Calculated properties

a Ge dangling bond (backed by two Si and one Ge) near the interface of SiO2 on relaxed Si0.75Ge0.25(001), 0.9 Å into the Si0.75Ge0.25 from interface 1, total charge 0, reaction: Ge• + H2O → Ge-OH + H | DFT-HSE06 (remark: one path at one site in one model; the released atom ends up bonded, not free; an end point may not be fully relaxed; not checked against measurements) | initial-state energy on the reaction path, measured from the bare neutral dangling bond and isolated H₂O: 0.29 eV | transition-state energy relative to the isolated neutral dangling bond and gas-phase H₂O: 1.18 eV | E_FS − E(DB⁰) − E(H₂O, gas): 0.49 eV
threefold-coordinated Ge atom with one dangling bond and three O neighbours, near the interface between GeO₂ and Ge(001), 3.7 Å into the amorphous GeO2 from interface 2, total charge 0, reaction: Ge• + H2O → Ge-OH + H | DFT-r2SCAN (remark: one path at one site in one model; the released atom ends up bonded, not free; the reactants have a lower arrangement; not checked against measurements) | initial-state energy on the reaction path, measured from the bare neutral dangling bond and isolated H₂O: -0.35 eV
C dangling bond with three C back-bonds near the SiO₂-on-diamond(111) interface, 0.7 Å into the diamond from interface 1, total charge 0, reaction: C• + H2O → C-OH + H | LC-ωPBE (remark: one path at one site in one model; not checked against measurements) | initial-state energy on the reaction path, measured from the bare neutral dangling bond and isolated H₂O: -0.02 eV | transition-state energy relative to the isolated neutral dangling bond and gas-phase H₂O: 3.47 eV | E_FS − E(DB⁰) − E(H₂O, gas): 2.37 eV